ZnHfN2 [P3m1], (11-20) surface, 6.5 Å film / DFT-r2SCAN / IP 4.57 eV